{"formula": "Ta at the Σ3 (112)[1-10] symmetric tilt grain boundary in fcc Rh", "case": "substituting for Rh 1.4 Å from the boundary plane, one solute atom per 0.71 nm²", "xc": "r²SCAN", "remark": "this method missed its lab check", "segregation energy ΔE_seg from a bulk Rh substitutional site (negative if bound) [eV]": 0.13}
{"formula": "Ti at the coincidence interface of Rh(111) with Ti-terminated TiN(111)", "case": "one solute atom per 1.00 nm², matched at 16:13 surface cells, rotated by 13.9°, TiN strained by -0.4% and -0.4%", "xc": "PBEsol", "remark": "not checked against measurements; an idealized interface, with no sites tried inside the TiN", "energy change on moving the solute from a substitutional site in bulk Rh to the most stable segregation site [eV]": 0.11}